As measured, SnSe (Pnma) has a work function of 3.9 eV. With r2SCAN+rVV10, we obtain for the (311) surface of rock-salt SnSe (Fm-3m) a work function of 4.03 eV. As measured, Zr5Al3 (phase not stated) has a work function of 3 eV (1550 K, approximate). With DFT (r2SCAN), we obtain for the (211) surface of Zr5Al3 (I4/mcm) a work function of 3.41 eV. Calculations on the (100) surface of LaEr2Si4 (Immm) with DFT (r2SCAN) yield a work function of 3.49 eV. With r2SCAN+rVV10, we obtain for the (10-14) surface of Sc2N (R-3m) a work function of 2.82 eV. With DFT (r2SCAN), we obtain for the (112) surface of La2Ni4ZnSi3 (P-4m2) (no spin) a work function of 3.50 eV. Calculations on the (10-10) surface of Zr6CoBi2 (P-62m) (no spin) with DFT (r2SCAN) yield a work function of 3.89 eV. Calculations on the (10-2) surface of SbTe5 (P2/m) with r2SCAN+rVV10 yield a work function of 4.88 eV. Calculations on the (112) surface of NiRhGe4 (P4/mmm) (no spin) with DFT (r2SCAN) yield a work function of 4.76 eV. With DFT (r2SCAN), we obtain for the (001) surface of MnFe2Sn3 (Cmmm) a work function of 4.66 eV. With DFT (r2SCAN), we obtain for the (20-21) surface of Hf3Zr (P63/mmc) a work function of 3.89 eV. Calculations on the (0001) surface of diniobium carbide (P-3m1) with DFT (r2SCAN) yield a work function of 4.62 eV. With DFT (r2SCAN), we obtain for the (21-32) surface of ScHf3 (P63/mmc) a work function of 3.35 eV. Calculations on the (112) surface of BaPd5P3 (Cmcm) with DFT (r2SCAN) yield a work function of 4.01 eV. Calculations on the (10-10) surface of Ti6N (P-31m) with DFT (r2SCAN) yield a work function of 3.27 eV. With DFT (r2SCAN), we obtain for the (10-1) surface of PdTe5 (P2/m) a work function of 4.74 eV. Calculations on the (20-21) surface of Hf3OsCu2 (P-3m1) with DFT (r2SCAN) yield a work function of 3.30 eV.